{"compound": "BiFe2CaO6", "space_group": "R3, no. 146", "system": "Mn substitutional on Fe (site 2 of 2), Mn doping level: 25%", "method": "PBEsol+DMFT", "largest lasting magnetic moment of any d shell in the paramagnetic regime [μ_B]": 4.486, "maximum short-time (τ = 0) d-shell moment [μ_B]": 4.543}